Simulation summary

With r2SCAN+rVV10, we obtain for AcLuS3 [Cmcm] a bulk modulus B of 79 GPa.
With DFT (r2SCAN), we obtain for SbTa2Ti [P4/nmm] a bulk modulus B of 53 GPa.